First-principles data

* zinc-blende SrO (F-43m): RPA@r²SCAN heat of formation -2.80 eV atom⁻¹ [experimental value: SrO (Fm-3m): formation enthalpy -138.64 kcal/mol]
* tetragonal ordered Ca₀.₅Sr₀.₅ZrO₃ (I4̄2m, No. 121), pressure: 4 GPa: rigid-ion Morse (force field) volume 13.4 Å3/atom
* Pb2CdZnSe4 (P3m1): WC calculated minimum direct band gap 1.379 eV
* NiPdIn2 (Pmm2): optB86b-vdW density of states within about 0.4 eV of the Fermi energy 0.419 states/eV per atom
* rhombohedral intermetallic CoAg (R3̄m, No. 166), ferromagnetic: rSCAN magnetic moment 0.92 μB/atom
* Ruddlesden-Popper MoSr₂O₄, +1% [001] uniaxial strain: r2SCAN density of states within about 0.2 eV of the Fermi energy 0.316 states/eV per atom, strain energy per atom 0.842 meV atom⁻¹, uniaxial tensile stress (negative in compression) 2.009 GPa
* tetragonal intermetallic V₅MnFe₄ (P4/mmm, No. 123): PET-OMat-S (machine-learned potential) bulk modulus B 206 GPa
* tetragonal HfSi₅N₈ (I4̄, No. 82), (001) biaxial strain, ε = +1%: r2SCAN calculated band gap 3.96 eV